First-principles data

r²SCAN+rVV10 gives the Fm-3m SnTe (100)/C2/m As2Te3 (201) interface an ideal work of separation (W_sep) of 0.323 J m-2, a shortest interfacial contact distance of 3.11 Å and a dipole-induced potential shift at the interface of -0.169 eV. r2SCAN meta-GGA predicts that InTcHf2 (Fm-3m) (remark: the crystal is unstable) has an energy released on reaction with solid magnesium of 0.14 eV per Mg atom.